crystal, symmetry, case, theory, remark, result
MnNiPdSe6, P312, -, r2SCAN+rVV10, not the ground state, lowest Γ-point phonon frequency excluding acoustic modes (imaginary reported as negative) 91.90 cm⁻¹
MnSiAl, "P4₂/mmc, no. 131", -, DFT (r2SCAN), doubtful, lowest Γ-point phonon frequency excluding acoustic modes (imaginary reported as negative) 68.99 cm⁻¹
CaTaIr, P4/nmm, -, PET-OMat-S (machine-learned potential), -, lowest Γ-point phonon frequency excluding acoustic modes (imaginary reported as negative) 98.51 cm⁻¹
ZnIn₂Se₄ (zinc indium selenide), "R3m, no. 160", -, r2SCAN+D3(BJ), -, lowest Γ-point phonon frequency excluding acoustic modes (imaginary reported as negative) 25.99 cm⁻¹
Sn₂GeSi, "C2, no. 5", "+2.4% uniaxial deformation along [100], cell otherwise fixed", DFT (PBEsol), -, lowest Γ-point phonon frequency excluding acoustic modes (imaginary reported as negative) 52.31 cm⁻¹
YScGe₂O₇, "C2, no. 5", "-2.4% equibiaxial strain in (001), other strain components zero", hybrid DFT (HSE06), -, lowest Γ-point phonon frequency excluding acoustic modes (imaginary reported as negative) 63.59 cm⁻¹
wurtzite zinc monoxide, "P6₃mc, no. 186", "+1% uniaxial deformation along [11̄00], cell otherwise fixed", DFT (PBEsol), -, lowest Γ-point phonon frequency excluding acoustic modes (imaginary reported as negative) 89.69 cm⁻¹
IrSnTe₄, "C2/m, no. 12", +1.5% uniaxial strain parallel to [001], DFT (r2SCAN), -, lowest Γ-point phonon frequency excluding acoustic modes (imaginary reported as negative) 59.73 cm⁻¹
HgZn₄SeTe₄, "Cm, no. 8", -, DFT (PBEsol), -, lowest Γ-point phonon frequency excluding acoustic modes (imaginary reported as negative) 25.89 cm⁻¹
GeSi2, I41/amd, +1% uniaxial strain along [100], DFT (PBEsol), -, lowest Γ-point phonon frequency excluding acoustic modes (imaginary reported as negative) 95.87 cm⁻¹; orientation-averaged phonon thermal conductivity at 300 K 54.89 W m-1 K-1; κ_lat ⊥ c at 300 K 62.16 W m-1 K-1; Tr(κL)/3 at 300 K with zero isotopic mass variance 62.90 W m-1 K-1
Cd₈S₆SeTe, "R3m, no. 160", "+2% uniaxial deformation along [0001], cell otherwise fixed", DFT (PBEsol), -, lowest Γ-point phonon frequency excluding acoustic modes (imaginary reported as negative) 17.75 cm⁻¹
Pb2SeTe, R-3m, "+3% biaxial strain in the (0001) plane, other dimensions held", CHGNet 0.3.0 (machine-learned potential), -, lowest Γ-point phonon frequency excluding acoustic modes (imaginary reported as negative) -45.94 cm⁻¹